Calculated properties

At the DFT (r2SCAN) level, HfAg3 (space group P6_3/mmc) shows an enthalpy of formation of 0.19 eV atom⁻¹.

According to MACE-MPA-0 (machine-learned potential), ErNi4Ag (space group F-43m) has an enthalpy of formation of -0.31 eV atom⁻¹.

According to PBEsol+D3, SiO2 (space group C2/c) (remark: doubtful: it relaxed to a cell whose proportions differ from the given one's by over 8%) has an enthalpy of formation of -2.83 eV atom⁻¹. Experimentally, SiO2 (α) has a formation enthalpy of -910.7 kJ/mol, or -3.146 eV/atom (single crystal, 298.15 K, calorimetry).

According to DFT (PBE), BaPb2Ti3O9 (space group Cmmm) has an enthalpy of formation of -2.55 eV atom⁻¹.